trigonal Al6PAs5 (space group No. 156) was studied in DFT (PBEsol), where its E_form equals -0.45 eV per atom.
Within PET-OMat-S (machine-learned potential), MgHgCu3S5 (space group R3m) is found to have an E_form of -0.36 eV per atom.
cubic BaSrHfPbO6 (space group No. 216) was studied in DFT (PBEsol), where its E_form equals -2.63 eV per atom.
Within DFT (PBE), tetragonal SrAu2As2 (space group No. 129) (remark: doubtful: it includes the strain energy of another functional's geometry) is found to have an E_form of -0.49 eV per atom.
hexagonal TaWN2 (space group No. 187) was studied in PET-OMat-S (machine-learned potential), where its E_form equals -0.69 eV per atom.
Within PBE+D3(BJ), hexagonal InVP2I2 (space group No. 187) is found to have an E_form of -0.29 eV per atom.
tetragonal RuIrSi4 (space group No. 123) was studied in PET-OMat-S (machine-learned potential), where its E_form equals -0.40 eV per atom.
LaFe3B (space group Imma) was studied in DFT (PBE), where its E_form equals -0.11 eV per atom.
tetragonal Na4SrSe2F2 (space group No. 123) was studied in PET-MAD-S 1.6+D3(BJ) (machine-learned potential), where its E_form equals -1.99 eV per atom.
trigonal MnCr2Co (space group No. 156) was studied in r2SCAN meta-GGA (remark: doubtful: it includes the strain energy of another functional's geometry), where its E_form equals 0.53 eV per atom.
Within vdW-DF-cx, Pt3NiGe2Si2 (space group Pm) (remark: doubtful: it includes the strain energy of another functional's geometry) is found to have an E_form of -0.54 eV per atom.
trigonal TiTa (space group No. 164) was studied in SCAN (remark: doubtful: it includes the strain energy of another functional's geometry), where its E_form equals 0.16 eV per atom.
Within DFT-LDA, tetragonal MgSnO2 (space group No. 99) is found to have an E_form of -2.08 eV per atom.
Within r2SCAN meta-GGA, orthorhombic HfVW2Si4 (space group No. 25) is found to have an E_form of -0.13 eV per atom.
trigonal Sn4Ge9Si3 (space group No. 156) was studied in DFT (PBEsol), where its E_form equals 0.07 eV per atom.
hexagonal WMoTe4 (space group No. 187) was studied in rVV10 (remark: doubtful), where its E_form equals -0.08 eV per atom.